Cd₂Pb₄Se₃Te₃ (Cm, #8), neutral vacant Pb site (VPb) (site 2 of 4), 36-atom cell by r2SCAN -> mean radial displacement of the defect's first coordination shell (positive outward) 0.137 Å, maximum host-atom displacement 0.429 Å
Ge3Se2Te (P21/m), (010) surface, 8.1 Å film by HISS -> E_vac − E_VBM 5.12 eV
Fe₂Ni₃Pt₂ (C2/m, #12) by MACE-MPA-0 (machine-learned potential) -> softest optical mode frequency at q = 0 (negative if unstable) 92.80 1/cm
16H polytype of CdI2 (P63mc), sheet, 2 layers by LDA -> electron affinity (EA) 4.08 eV
Ir₈Nb (I4/mmm, #139), (110)-oriented surface, 5.8 Å film by TASK -> vacuum work function 4.74 eV
GaIr₄MoRh₂ (P4/mmm, #123) by r2SCAN+D3(BJ) -> formation enthalpy -0.32 eV per atom
MgPb2SSe2 (Imm2), (100) surface, 6.1 Å film by PET-MAD-S 1.6 (machine-learned potential) -> surface energy σ 0.74 J/m2
GeSb₂Te₄ (R3m, #160), Pt at the Ge position (PtGe), 1 in 4 by HSE06 -> calculated energy gap between occupied and unoccupied states 0.041 eV
Co₃RuTa₂ (R3̄m, #166) by r2SCAN (remark: doubtful: it includes the strain energy of another functional's geometry) -> formation enthalpy -0.11 eV per atom
Ga₂Mg₅Zn (P6₃/mmc, #194) by r2SCAN+SOC -> electronic density of states near the Fermi level (within about 0.4 eV) 0.251 states/eV per atom
CaFe₄O₁₂Sr₃ (Amm2, #38), neutral vacant Sr site (VSr) (site 3 of 3), 40-atom cell by PBEsol+DMFT -> maximum long-time d-shell magnetic moment in the paramagnetic phase 3.509 μB, max. d-shell μ_inst 3.705 μB
CsNiC3N3S3 (P21/c), neutral C vacancy (site 3 of 3), 44-atom cell by r2SCAN (remark: doubtful: the cell isn't fully relaxed) -> M_tot per cell 8 μB, largest atomic spin magnetic moment 1.602 μB